Relaxed structures from a DFT study of an adatom of Mo on free-standing monolayer MoSi2N4

They can include metastable forms and reference structures, such as a clean host or a free molecule. Learned potentials proposed many of the starting structures, and made any amorphous part.

A slab (Mo37N144Si72, net moment 6 μB), relaxed in rev-vdW-DF2:
253
Lattice="17.4158 0 0 -8.7079 15.0825 0 0 0 23" pbc="T T F"
N 1.451 0.838 6.584
N 4.354 0.838 6.584
N 7.257 0.838 6.585
N 10.159 0.838 6.585
N 13.062 0.838 6.585
N 15.964 0.838 6.584
N 0 3.352 6.584
N 2.903 3.352 6.584
N 5.805 3.352 6.585
N 8.708 3.352 6.585
N 11.611 3.352 6.585
N 14.513 3.352 6.585
N -1.451 5.865 6.585
N 1.451 5.865 6.585
N 4.354 5.865 6.585
N 7.257 5.865 6.585
N 10.159 5.865 6.585
N 13.062 5.865 6.585
N -2.903 8.379 6.585
N 0 8.379 6.585
N 2.903 8.379 6.585
N 5.805 8.379 6.585
N 8.708 8.379 6.585
N 11.611 8.379 6.585
N -4.354 10.893 6.585
N -1.451 10.893 6.585
N 1.451 10.893 6.585
N 4.354 10.893 6.585
N 7.257 10.893 6.585
N 10.159 10.893 6.584
N -5.805 13.407 6.584
N -2.903 13.407 6.585
N 0 13.407 6.585
N 2.903 13.407 6.585
N 5.805 13.407 6.584
N 8.708 13.407 6.584
Si 0 1.676 7.085
Si 2.903 1.676 7.085
Si 5.805 1.676 7.085
Si 8.708 1.676 7.086
Si 11.611 1.676 7.085
Si 14.513 1.676 7.085
Si -1.451 4.19 7.085
Si 1.451 4.19 7.085
Si 4.354 4.19 7.085
Si 7.257 4.19 7.085
Si 10.159 4.19 7.085
Si 13.062 4.19 7.085
Si -2.903 6.703 7.085
Si 0 6.703 7.086
Si 2.903 6.703 7.086
Si 5.805 6.703 7.086
Si 8.708 6.703 7.085
Si 11.611 6.703 7.085
Si -4.354 9.217 7.085
Si -1.451 9.217 7.085
Si 1.451 9.217 7.086
Si 4.354 9.217 7.086
Si 7.257 9.217 7.085
Si 10.159 9.217 7.085
Si -5.805 11.731 7.085
Si -2.903 11.731 7.085
Si 0 11.731 7.086
Si 2.903 11.731 7.086
Si 5.805 11.731 7.085
Si 8.708 11.731 7.085
Si -7.257 14.245 7.085
Si -4.354 14.245 7.085
Si -1.451 14.245 7.086
Si 1.451 14.245 7.086
Si 4.354 14.245 7.085
Si 7.257 14.245 7.085
N 0 1.676 8.829
N 2.903 1.676 8.829
N 5.805 1.676 8.829
N 8.708 1.676 8.829
N 11.611 1.676 8.829
N 14.513 1.676 8.829
N -1.452 4.19 8.829
N 1.451 4.189 8.829
N 4.354 4.19 8.829
N 7.257 4.19 8.829
N 10.159 4.19 8.829
N 13.062 4.19 8.829
N -2.903 6.703 8.829
N 0 6.703 8.829
N 2.903 6.703 8.829
N 5.805 6.703 8.829
N 8.708 6.703 8.829
N 11.611 6.703 8.829
N -4.354 9.217 8.829
N -1.451 9.217 8.829
N 1.451 9.217 8.829
N 4.354 9.217 8.829
N 7.257 9.217 8.829
N 10.159 9.217 8.829
N -5.805 11.731 8.829
N -2.903 11.731 8.829
N 0 11.731 8.829
N 2.903 11.731 8.829
N 5.805 11.731 8.829
N 8.708 11.731 8.829
N -7.257 14.244 8.828
N -4.354 14.245 8.829
N -1.451 14.245 8.829
N 1.451 14.245 8.829
N 4.354 14.245 8.829
N 7.257 14.245 8.829
Mo 0 0 10.074
Mo 2.903 0 10.074
Mo 5.805 0 10.075
Mo 8.708 0 10.075
Mo 11.611 0 10.075
Mo 14.513 0 10.075
Mo -1.451 2.514 10.074
Mo 1.451 2.513 10.074
Mo 4.354 2.514 10.074
Mo 7.257 2.514 10.075
Mo 10.159 2.514 10.075
Mo 13.062 2.514 10.075
Mo -2.903 5.028 10.075
Mo 0 5.027 10.075
Mo 2.903 5.027 10.075
Mo 5.805 5.028 10.075
Mo 8.708 5.028 10.075
Mo 11.61 5.028 10.075
Mo -4.354 7.541 10.075
Mo -1.451 7.541 10.075
Mo 1.451 7.541 10.075
Mo 4.354 7.541 10.075
Mo 7.257 7.541 10.075
Mo 10.159 7.541 10.075
Mo -5.805 10.055 10.075
Mo -2.903 10.055 10.075
Mo 0 10.055 10.075
Mo 2.903 10.055 10.075
Mo 5.805 10.055 10.075
Mo 8.708 10.055 10.075
Mo -7.257 12.569 10.074
Mo -4.354 12.569 10.075
Mo -1.451 12.569 10.075
Mo 1.451 12.569 10.075
Mo 4.354 12.569 10.075
Mo 7.257 12.569 10.075
N 0.002 1.675 11.321
N 2.901 1.675 11.321
N 5.805 1.676 11.32
N 8.708 1.676 11.32
N 11.611 1.676 11.32
N 14.513 1.676 11.321
N -1.451 4.189 11.321
N 1.451 4.189 11.32
N 4.354 4.19 11.321
N 7.257 4.19 11.32
N 10.159 4.19 11.32
N 13.062 4.19 11.32
N -2.903 6.703 11.32
N 0 6.703 11.32
N 2.903 6.703 11.32
N 5.805 6.703 11.32
N 8.708 6.703 11.32
N 11.61 6.703 11.32
N -4.354 9.217 11.32
N -1.451 9.217 11.32
N 1.451 9.217 11.32
N 4.354 9.217 11.32
N 7.257 9.217 11.32
N 10.159 9.217 11.32
N -5.805 11.731 11.321
N -2.903 11.731 11.32
N 0 11.731 11.32
N 2.903 11.731 11.32
N 5.806 11.731 11.32
N 8.708 11.731 11.321
N -7.257 14.247 11.321
N -4.354 14.245 11.32
N -1.452 14.245 11.32
N 1.451 14.245 11.32
N 4.354 14.245 11.32
N 7.257 14.245 11.32
Si -0.006 1.679 13.062
Si 2.908 1.679 13.062
Si 5.807 1.676 13.064
Si 8.708 1.676 13.064
Si 11.61 1.676 13.064
Si 14.511 1.676 13.064
Si -1.453 4.191 13.064
Si 1.451 4.191 13.063
Si 4.355 4.191 13.064
Si 7.257 4.19 13.064
Si 10.159 4.19 13.064
Si 13.061 4.19 13.064
Si -2.903 6.704 13.064
Si 0 6.704 13.064
Si 2.903 6.704 13.064
Si 5.806 6.704 13.064
Si 8.708 6.703 13.064
Si 11.61 6.703 13.064
Si -4.354 9.217 13.064
Si -1.451 9.217 13.064
Si 1.451 9.217 13.064
Si 4.354 9.217 13.064
Si 7.256 9.217 13.064
Si 10.159 9.217 13.064
Si -5.805 11.729 13.064
Si -2.902 11.731 13.064
Si 0 11.731 13.064
Si 2.903 11.731 13.064
Si 5.805 11.731 13.064
Si 8.707 11.729 13.064
Si -7.257 14.238 13.062
Si -4.353 14.244 13.063
Si -1.451 14.245 13.064
Si 1.451 14.245 13.064
Si 4.354 14.245 13.064
Si 7.256 14.244 13.064
N 1.451 0.838 13.57
N 4.355 0.838 13.565
N 7.257 0.838 13.565
N 10.159 0.838 13.565
N 13.061 0.838 13.565
N 15.963 0.838 13.565
N 0 3.353 13.565
N 2.903 3.353 13.565
N 5.806 3.352 13.565
N 8.708 3.352 13.565
N 11.61 3.352 13.565
N 14.513 3.352 13.565
N -1.452 5.866 13.565
N 1.451 5.865 13.565
N 4.354 5.866 13.565
N 7.257 5.866 13.565
N 10.159 5.865 13.565
N 13.062 5.866 13.565
N -2.903 8.379 13.565
N 0 8.379 13.565
N 2.903 8.379 13.565
N 5.805 8.379 13.565
N 8.708 8.379 13.565
N 11.611 8.379 13.565
N -4.354 10.893 13.565
N -1.451 10.893 13.565
N 1.451 10.893 13.565
N 4.354 10.893 13.565
N 7.256 10.893 13.565
N 10.159 10.893 13.565
N -5.805 13.406 13.565
N -2.903 13.407 13.565
N 0 13.407 13.565
N 2.903 13.407 13.565
N 5.805 13.407 13.565
N 8.707 13.406 13.565
Mo 1.492 0.877 16.416
